First-principles data

Calculations on the reaction O-[C4H12NSi]* + Hf(NMe2)4 → O-Hf(NMe2)3* + [C4H12NSi]NMe2 (Hf(NMe2)4 = tetrakis(dimethylamido)hafnium) at a full inhibitor layer of bis(dimethylamino)dimethylsilane (bound by SiMe2(NMe2)2 + H* → SiC4H12N* + C2H7N; 2.1 per nm²) on a-SiO2 with a surface OH coverage of 4.1 per nm² (1.45 nm² cell, gas at 10 Pa) with transition-state theory on ωB97M-V//r²SCAN+rVV10 (remark: not checked against measurements; one patch of a glass that a learned potential made; the slab has a lower form; with estimated vibrations) yield a common logarithm of the forward reaction rate coefficient (per second, from the adsorbed state) at 250 °C of -5.5. Calculations on the reaction RuO4 → RuO4* (in which the surface's Si-N bond parts) at a full inhibitor layer of methanesulfonic acid (bound by MeSO3H + NH2* → CH3SO3* + NH3; 3.4 per nm²) on a-Si3N4 with 4.3 NH2/nm² and 4.3 NH/nm² (1.16 nm² cell, gas at 10 Pa) with transition-state theory on HSE06-D3(BJ)//r²SCAN+rVV10 (remark: not checked against measurements; a structure isn't fully relaxed; from a constrained structure, not a true saddle; its edge-sharing tetrahedra may be unusually reactive; its electronic state is in doubt; one patch of a glass that a learned potential made; other bonds change too; the slab has a lower form; with estimated vibrations) yield a common logarithm of the forward reaction rate coefficient (per second, from the adsorbed state) at 250 °C of -30.5. Calculations on the reaction HfCp(OMe)3 → Hf(C5H5)(OMe)2* + OMe* (HfCp(OMe)3 = (cyclopentadienyl)trimethoxohafnium) on clean (0001) facet of Co (0.84 nm² cell, gas at 10 Pa) with transition-state theory on rev-vdW-DF2//r²SCAN+rVV10 (remark: this method missed its lab check on sticking probabilities; crowded by its periodic images) yield a common logarithm of the forward reaction rate coefficient (per second, from the adsorbed state) at 250 °C of 8.7. Calculations on the reaction Hf(NMe2)4 → HfC8H24N4(H2)* (in which the surface's O-H bond parts, with what it took from the surface in brackets; Hf(NMe2)4 = tetrakis(dimethylamido)hafnium) at a full inhibitor layer of trimethoxy(propyl)silane (bound by Si(nPr)(OMe)3 + H* → SiC5H13O2* + CH4O; 1.6 per nm²) on a-Ta2O5 with a surface OH coverage of 4.7 per nm² (1.27 nm² cell, gas at 10 Pa) with transition-state theory on rev-vdW-DF2//r²SCAN+rVV10 (remark: not checked against measurements; from a constrained structure, not a true saddle; one patch of a glass that a learned potential made; the slab has a lower form; the top may be a constrained point on the way into the layer; with estimated vibrations) yield a common logarithm of the forward reaction rate coefficient (per second, from the adsorbed state) at 250 °C of -2.9. With transition-state theory on rev-vdW-DF2//r²SCAN+rVV10, we obtain for the reaction [C3H7O]* + Hf(NMe2)4 → NMe2* + [C3H7O]Hf(NMe2)3 (Hf(NMe2)4 = tetrakis(dimethylamido)hafnium) at a full inhibitor layer of isopropanol (bound by iPrOH → C3H7O* + ½ H2; 4.0 per nm²), less one molecule per cell, on bare W(110) (1.48 nm² cell, gas at 10 Pa) (remark: not checked against measurements; from a constrained structure, not a true saddle; with estimated vibrations) a common logarithm of the forward reaction rate coefficient (per second, from the adsorbed state) at 250 °C of -4.9. Calculations on the reaction [C6H17N2Si]* + MoCp2H2 → H* + [C6H17N2Si]MoH(C5H5)2* (MoCp2H2 = bis(cyclopentadienyl)dihydridomolybdenum) at a full inhibitor layer of bis(dimethylamino)dimethylsilane (bound by SiMe2(NMe2)2 → SiC6H17N2* + ½ H2; 2.0 per nm²) on clean (110) facet of Mo (1.54 nm² cell, gas at 10 Pa) with transition-state theory on rev-vdW-DF2//r²SCAN+rVV10 (remark: not checked against measurements; a structure isn't fully relaxed; from a constrained structure, not a true saddle; other bonds change too; with estimated vibrations) yield a common logarithm of the forward reaction rate coefficient (per second, from the adsorbed state) at 250 °C of -16.9. Calculations on the reaction APTES → C9H22NO3Si* + H* (by N-H scission; APTES = (3-aminopropyl)triethoxysilane) on a-HfO2 with a surface OH coverage of 6.7 per nm² (1.19 nm² cell, gas at 10 Pa) with transition-state theory on ωB97M-V//r²SCAN+rVV10 (remark: r2SCAN+rVV10 missed its lab check on sticking probabilities; a higher saddle may lie on the way; an unconfirmed saddle; one patch of a glass that a learned potential made; with estimated vibrations) yield a common logarithm of the forward reaction rate coefficient (per second, from the adsorbed state) at 250 °C of -1.4. With transition-state theory on rev-vdW-DF2//r²SCAN+rVV10, we obtain for the reaction HfCp(NMe2)3 → Hf(C5H5)(NMe2)2* + NMe2* (HfCp(NMe2)3 = (cyclopentadienyl)tris(dimethylamido)hafnium) at a full inhibitor layer of ethanol (bound by EtOH → C2H5O* + ½ H2; 5.7 per nm²), less one molecule per cell, on clean (0001) facet of Ru (1.57 nm² cell, gas at 10 Pa) (remark: not checked against measurements; an unconfirmed saddle; the inhibitors move aside, over an unknown barrier; with estimated vibrations) a common logarithm of the forward reaction rate coefficient (per second, from the adsorbed state) at 250 °C of -5.9.